Simulation summary

When AgAuAl2Se4 in I-4 is calculated with HISS+SOC, the electron effective mass is 0.16 m_e.

We ran r2SCAN on ScAl3Ga2N6 in P3m1 and found that its electron effective mass is 1.02 m_e.

When Li3PO4 in I-42m is calculated with HSE06, the electron effective mass is 0.61 m_e.

We ran r2SCAN on AgAlSiSe4 in I-4 and found that its electron effective mass is 0.23 m_e.

We ran HSE06 on CuZnAlSe3 in Cm and found that its electron effective mass is 0.15 m_e.

When BeMn3Te4 in Cm is calculated with HSEsol (remark: doubtful), the electron effective mass is 0.55 m_e.

We ran HSE06 on RbScF2BrCl in I4/mmm (remark: doubtful) and found that its electron effective mass is 3.17 m_e.

When Lu2AlGaW2O12 in P-3 is calculated with mBEEF, the electron effective mass is 1.28 m_e.

We ran optB88-vdW on Ca3Cd2Se4Te in Cm and found that its electron effective mass is 0.45 m_e.

When Hg2Cd3S4Se in R3m is calculated with r2SCAN+D4 (remark: doubtful: the gap is so narrow that the bands may be inverted), the electron effective mass is 0.06 m_e.

When Cs2PdS2 in Immm is calculated with PBEsol (remark: doubtful), the electron effective mass is 1.11 m_e.

When Mg2Cd2Zn2Se3S3 in P1 is calculated with HISS, the electron effective mass is 0.20 m_e.

When CsO2Cl in C2/c is calculated with GAM, the electron effective mass is 1.80 m_e.

We ran LDA on TiSnS4 in P2221 and found that its electron effective mass is 0.71 m_e.

We ran r2SCAN+rVV10 on Bi2STeF2 in P3m1 and found that its electron effective mass is 0.43 m_e.

When In5P4As in I-4m2 is calculated with mTASK, the electron effective mass is 0.09 m_e.